Computed values

We ran B2GP-PLYP-D3(BJ)//ωB97X-D3(BJ) on the gas-phase dissociative electron attachment e⁻ + CH2SH → H2CS⁻ + H (parent molecule: sulfanylmethyl radical) (remark: not checked against measurements) and found that its thermodynamic energy threshold E_thr at 0 K is 1.32 eV.

We ran DFT-r2SCAN on Sb on Zr's site in rock-salt ZrN (space group Fm-3m) (remark: not checked against measurements) and found that its relaxation volume ΔV_rel is 5.4 Å³, its dE_f/dε for biaxial strain in the (001) plane, tension positive is -140 meV/% and its dE_f/dε (uniaxial stress ∥ [100], tensile ε > 0) is -58 meV/%.

When the gas-phase ion-pair formation e⁻ + SiCl3(StBu) → SiCl3⁻ + StBu⁺ (rearranged) + e⁻ is calculated with B2GP-PLYP-D3(BJ)//ωB97X-D3(BJ) (remark: not checked against measurements), the thermodynamic energy threshold E_thr at 0 K is 7.22 eV.

We ran DFT-PBEsol on a single W adatom on the Mo(110) surface whose outermost layer is one-quarter Sn (remark: not checked against measurements; the added element's arrangement is assumed) and found that its hopping diffusion barrier E_hop along the lowest-barrier direction is 2.059 eV and its E_exch, barrier for swapping with a top-layer atom is 2.160 eV.

We ran DFT-PBEsol on perovskite SrTiO3 with 1 Al for Ti and 1 Nb for Ti in 8 formula units (lowest arrangement found, stress-free, space group Pm, pseudocubic axes a ≤ b ≤ c) (remark: not checked against measurements; the cell is polar, so this may be a frozen ferroelectric's response; omits the quantum motion that keeps real SrTiO3 non-polar; includes local shifts around the defects) and found that its ionic polarisation (point-charge model, formal valences) is 6.0 μC cm⁻².

We ran HSE06//r2SCAN+rVV10 on the removal of one surface atom as ZrBr4(g) on initially bare monoclinic ZrO2(-111), after adsorbing 10.5 HBr per nm² (1.33 nm² cell) (remark: not checked against measurements; a rebuilt layer, which a real surface needn't reach; an upper bound) and found that its removal energy at the easiest site found, with any ligands taken from the surface is 0.48 eV.

When the etch step (*O)2SiF2 + CF3(g) → (*O)SiF2(CF3) + *O• (CF3• breaking the Si-O back bond, from the Si side) on amorphous SiO2 slab carrying 4.1 F atoms per nm² of surface (reactant geometry around one Si of the site: r(Si-F) = 1.56, 1.58 Å, r(Si-O) = 1.60, 1.61 Å, the 1.61 Å bond dissociates, in-plane cell area 1.45 nm²) is calculated with r2SCAN+rVV10 (remark: one edge is a state of the slab's back; one patch of a glass that a learned potential made; one site of one small amorphous model; the surface is metastable, as it has a lower form), the HOMO level of the slab before the etch step (E_vac = 0) is -8.84 eV and the slab LUMO energy vs. vacuum before the reaction step is -2.35 eV.

When the gas-phase dissociative ionization e⁻ + SiH3(vinyl) → SiH2(vinyl)⁺ + H + 2 e⁻ is calculated with PBE0-D3(BJ)//ωB97X-D3(BJ) (remark: not checked against measurements), the thermodynamic energy threshold E_thr at 0 K is 10.85 eV.

We ran r2SCAN+rVV10 on Mo(CO)6 adsorbed on Si0.5Ge0.5(100)-2×1 surface with one hydrogen atom bonded to each end of every dimer (1.22 nm² periodic slab model) (remark: one random arrangement of the alloy) and found that its shortest distance from the molecule's C to the surface's H is 2.78 angstrom.

When the aqueous equilibrium [Ti(OH)4(H2O)2] + C6H6O2 ⇌ [Ti(C6H4O2)(OH)2(H2O)2] + 2 H2O (ligand, in any protonation state: catecholate) is calculated with ωB97M-V/SMD//B3LYP-D4 with 12 explicit outer waters plus a DLPNO-CCSD(T) correction found without them (remark: not checked against measurements, and ωB97M-V/SMD's mean absolute error on binding constants is 1.8 log units), the decimal logarithm of the equilibrium constant K at 25 °C is 8.9.

We ran transition-state theory on r2SCAN+rVV10 on the reaction GeCl4(g) → GeCl3* + Cl* (dissociative adsorption; the two halves go to facing atoms of two dimer rows) at whichever two nearby dimer atoms give the lowest path (bare Ge and bare Ge) on clean Ge(001)-2×1 (2.56 nm² cell) (remark: this method missed its lab check on barriers; a barrierless path may exist) and found that its lg(r/s⁻¹) per free surface site, gas → TS, 1 Torr, 300 °C is 3.2, its lg(r/s⁻¹) per free surface site, gas → TS, 1 Torr, 400 °C is 3.0, its lg(r/s⁻¹) per free surface site, gas → TS, 1 Torr, 500 °C is 2.8, its log k (base 10, s⁻¹) referenced to the adsorbed state, T = 300 °C is 10.5, its log k (base 10, s⁻¹) referenced to the adsorbed state, T = 400 °C is 10.8 and its log k (base 10, s⁻¹) referenced to the adsorbed state, T = 500 °C is 11.0.

When gadolinium–silicon co-doped tetragonal Hf0.5Zr0.5O2 (P42/nmc), on 6.25% and 3.12% of cation sites respectively, with 1.56% of O sites vacant as compensation (relaxed lattice parameters and positions (zero stress), one Zr15Hf14Gd2SiO63 SQS, no configurational averaging) is calculated with r2SCAN+rVV10 (remark: this method missed its lab check), the energy referenced to the polar Pca21 structure is -17.7 meV per formula unit.

We ran LAK on r2SCAN geometries on an O atom (bonded to 3 In; 2.65 Å from the defect) at interstitial H (charge -1; as a hydroxyl; nearest metals In at 2.6 Å, In at 2.6 Å, In at 3.2 Å, Ga at 3.2 Å and In at 3.3 Å) in amorphous In-Ga-O with In:Ga = 3:1 (remark: such values missed their lab check; a learned potential made the glass; it may ionize in a larger cell; metals trap two of the electrons, and in HSE06 such forms are almost never as stable as charge +1) and found that its nuclear quadrupole coupling constant C_Q of ¹⁷O is 2.64 MHz.

We ran PBE0-D3(BJ)/SMD//B3LYP-D4 on attack of OH⁻ in water that cleaves the Si–N bond at the Si(NH2)-NH corner of a Si4(NH)6 cage (a model of silicon nitride with the other corners H-capped) (3 added explicit waters, c(etchant) = 1 mol/L, along the associative path) (remark: this method missed its lab check) and found that its G(reactant complex) − G(separated reactants) at 25 °C is 22.4 kJ/mol, its ΔG_TS1 relative to the sum of the isolated reactants (Si–O bond making, T = 25 °C) is 54.5 kJ/mol, its ΔG(separated reactants → intermediate adduct) at 25 °C is 25.4 kJ/mol, its ΔG‡ of the second TS (Si–N scission with H transfer, 25 °C) measured from the separated reactants is 33.6 kJ/mol and its Gibbs energy ΔG of the post-reactive complex relative to the reactants at infinite separation (25 °C) is -88.5 kJ/mol.

We ran CCSD(T)//ωB97X-D3(BJ) on the gas-phase ion-pair formation e⁻ + AlHPh → AlH⁺ + Ph⁻ + e⁻ (remark: not checked against measurements) and found that its thermodynamic energy threshold E_thr at 0 K is 9.58 eV.

We ran scalar-relativistic r2SCAN on the Ca–Co pair (neutral atoms, isolated) (putative electronic ground state) and found that its highest occupied orbital eigenvalue ε_H at 1.1 Å is -3.12 eV, its highest occupied orbital eigenvalue ε_H at 1.2 Å is -3.04 eV, its highest occupied orbital eigenvalue ε_H at 1.3 Å is -3.00 eV, its highest occupied orbital eigenvalue ε_H at 1.4 Å is -3.02 eV, its highest occupied orbital eigenvalue ε_H at 1.5 Å is -3.12 eV and its highest occupied orbital eigenvalue ε_H at 1.6 Å is -3.00 eV.

When the 180° domain wall on (21-30) in wurtzite Ga0.750Sc0.250N (an IDB* with a kink every 2½ cells, whose step moves those kinks, one random arrangement of 216 sites) is calculated with r2SCAN+rVV10 (remark: not checked against measurements), the areal energy density of the domain wall is 287 mJ/m².

We ran ωB97X-D3(BJ) on gaseous InBr3(CO)⁺ (doublet, cation of: tribromo(carbonyl)indium) and found that its q_Hirshfeld(In) is 0.62 e, its least positive Hirshfeld charge at a single Br center is -0.04 e, its highest q_Hirshfeld among the Br atoms is 0.09 e, its Hirshfeld charge on the CO ligand is 0.24 e, its net Hirshfeld spin population at the In site is 0.01 and its minimum Hirshfeld spin population on any Br atom is 0.00.

We ran RPBE on V_Si on the Si/Ti-terminated (010) surface of FeB-type TiSi (bulk-truncated surface) (remark: not checked against measurements; uses lower magnetic states in which it wasn't relaxed; this ideal face wouldn't be stable in equilibrium) and found that its ΔE_f^eff vs. stoichiometric bulk at 300 °C is 1.30 eV.

When a CHC adlayer on the Si-terminated PtSi(011) surface (axes b < a < c) (periodic surface cell of 1.58 square nanometres) is calculated with RPBE//rev-vdW-DF2 (remark: not checked against measurements; the surface itself rearranges; at best metastable in rev-vdW-DF2; a forced packing, past saturation), the integral formation energy per adsorbate at 11.4 nm⁻², CH4(g)/H2(g) references is 5.06 eV.

When the reaction NH3* + F* → NH2* + HF* on Rh(111) precovered with 6.0 N per nm² (periodic surface cell of 1.01 square nanometres) is calculated with harmonic transition-state theory on r2SCAN+rVV10//rev-vdW-DF2 (remark: the same calculation in rev-vdW-DF2 missed its lab check on clean surfaces' barriers; the layer rearranges into a lower form than its reference; the layer has a lower arrangement that the search missed; the slab's lower magnetic state isn't used), the log10(k_rev/s⁻¹) at 300 °C, per site at unit coverages is 8.2.

When a metal with a share of the trapped electrons at an O vacancy (charge 0) in amorphous Ga-Zn-O with Ga:Zn = 2:1 is calculated with HSE06 on r2SCAN geometries (remark: such values missed their lab check; a learned potential made the glass; some sites include a lasting rearrangement of the glass), the mean absolute ⁷¹Ga quadrupolar coupling constant C_Q over 11 sites where that atom is Ga is 20.7 MHz, the minimum absolute ⁷¹Ga quadrupolar coupling constant C_Q among 11 sites where that atom is Ga is 10.8 MHz, the magnitude of the strongest ⁷¹Ga NMR quadrupolar coupling C_Q among 11 such Ga sites is 30.9 MHz, the ⁷¹Ga NMR C_Q magnitude spread (1σ, 11 sites where that atom is Ga) is 5.8 MHz, the size of the quadrupole coupling C_Q of ⁷¹Ga (mean over the 8 sites where it's bonded to 3 O) is 22.7 MHz and the size of the quadrupole coupling C_Q of ⁷¹Ga (mean over the 3 sites where it's bonded to 4 O) is 15.3 MHz.

When the gas-phase silylation reaction InCl3 + SiH4 → In(SiH3)Cl2 + HCl is calculated with r2SCAN-D4//ωB97X-D3(BJ) (remark: not checked against measurements), the Δ‡H at 298 K (singlet PES, referenced to separated reactants) is 111.1 kJ/mol.

When Si2Cl6 adsorbed on Ni/Si-terminated NiSi(111) is calculated with RPBE//rev-vdW-DF2 (remark: the same calculation in rev-vdW-DF2 missed its lab check), the ΔE_ads (negative for stable adsorption) is 0.39 eV and the ΔE_f (vs. HCl(g), SiH4(g), H2(g)) is -3.62 eV.

We ran DFT-PBEsol on randomly placed Mo atoms on Al sites in Mo3Al (space group Pm-3n) (6.2 per 100 lattice sites, or 25% of the Al sites) and found that its root mean square deviation (RMSD) of atomic positions from the lattice sites is 0.02 angstrom and its largest principal strain against the perfect crystal at equal volume (in any cell, uncertain by up to 2 points) is 0.1 %.

We ran r2SCAN ΔSCF on r2SCAN+rVV10 geometries on an N atom (in C4H12NSi; bonded to 2 C and Si, and to Hf of the surface) of reacted SiMe2(NMe2)2 (split into C4H12NSi (on Hf and O) and C2H6N (on Hf)) on pristine (-111) facet of m-HfO2 (0.76 nm⁻² coverage) (remark: its lab check passed, but had no case like this; other products may be lower) and found that its binding energy E_b of the nitrogen 1s level with respect to the vacuum level of the surface without adsorbates (calibrated to one measured line) is 404.62 eV.

We ran CCSD(T)//PBE0-D3(BJ) on the gas-phase reaction SnH3(OSiMe3) → SnH3 + OSiMe3 (remark: not checked against measurements) and found that its DH_298 (bond dissociation enthalpy) is 404.6 kJ/mol.

When a single chlorine atom on the (111) face of silver is calculated with RPBE (remark: the same calculation in r2SCAN+rVV10 missed its lab check on barriers), the hopping diffusion barrier E_hop along the lowest-barrier direction is 0.053 eV.

When a H(i)-H(i) pair in theta-aluminum oxide (lowest-energy configuration for each charge state) is calculated with DD-r2SCAN (remark: not checked against measurements), the P_min (q = 0), lowest principal value of the elastic dipole tensor P_ij (P > 0 for expansion) is 5.7 eV, the second-largest principal component of the elastic dipole tensor for charge state 0 (positive if the defect expands the lattice) is 6.6 eV and the largest principal value of the elastic dipole tensor in charge state 0 (positive for lattice expansion) is 11.3 eV.

When Al(CH3)2Cp adsorbed on Al/Ni-terminated NiAl(110) is calculated with rev-vdW-DF2, the minimum adsorbate–surface Al–Ni distance is 2.62 angstrom, the shortest adsorbate-surface Al-Al bond length is 2.72 angstrom, the minimum adsorbate–surface C–Ni distance is 2.09 angstrom, the minimum adsorbate–surface C–Al distance is 2.18 angstrom, the longest aluminum-carbon bond length in the adsorbate is 2.35 angstrom and the longest C-C bond length in the adsorbate is 1.50 angstrom.

When the electron-attachment-induced cleavage of vapor-phase BF2Br into neutral BFBr and the atomic fluorine anion is calculated with ωB97M-V//ωB97X-D3(BJ) (remark: not checked against measurements), the thermodynamic energy threshold E_thr at 0 K is 3.90 eV.

When an O atom (neighbours Ga at 1.87 Å (which has 5 O), Ga at 1.89 Å (5 O), In at 2.07 Å (5 O); 3.64 Å from the defect) at an O vacancy (charge +2; the missing O was bonded to 3 In; nearest metals In at 1.9 Å, In at 2.3 Å, In at 2.4 Å, In at 3.1 Å and Ga at 3.2 Å) in amorphous In-Ga-O with In:Ga = 1:1 is calculated with r2SCAN with a full core hole (remark: such values missed their lab check; a learned potential made the glass), the change in oxygen K-edge X-ray absorption onset energy from that of the same atom without the defect is -0.81 eV and the shift in the center of gravity of the O K-edge absorption relative to the same atom without the defect is 0.34 eV.